{"formula": "Mg3NAs", "sg": "#62", "xc": "PET-OMat-S (machine-learned potential)", "min. optical phonon freq. at Γ (imag. as negative) [cm^-1]": -28.74}
{"formula": "BaWO4", "sg": "Cmcm", "xc": "HSE06@PBE", "theoretical minimum vertical band gap [eV]": 3.824}
{"formula": "PdCuAuSn", "sg": "#216", "case": "under 5 GPa", "xc": "r²SCAN", "electronic density of states near the Fermi level (within about 0.2 eV) [states/eV per atom]": 0.306, "average electron speed at the Fermi level [10⁵ m/s]": 10.91}
{"formula": "HfMo2N3", "sg": "#12", "xc": "PET-MAD-S 1.6 (machine-learned potential)", "formation energy per atom [eV/atom]": -0.88}
{"formula": "HgSbSe2", "sg": "#166", "case": "at the lattice parameters of HgSbS2", "xc": "PBE", "average distance from each atom to its closest neighbor [Å]": 2.868, "average of the 6 shortest interatomic distances from the Se site [Å]": 2.881}
{"formula": "MoReS3Se", "case": "free-standing 2D crystal, biaxial in-plane strain ε = -0.5%", "xc": "PBE", "electronic density of states near the Fermi level (within about 0.2 eV) [states/eV per atom]": 0.532, "strain energy Es [meV atom⁻¹]": 0.466, "mean normal membrane stress (tension positive) [N/m]": -0.511}
{"formula": "Mn4NiZn5", "sg": "#65", "case": "biaxial ε∥ = +3%, (001) plane", "xc": "PBE", "theoretical electronic band gap [eV]": 0.00}
{"formula": "La2ScAlO6", "sg": "Fm-3m", "xc": "PBE", "V/N [Å3/atom]": 12.2}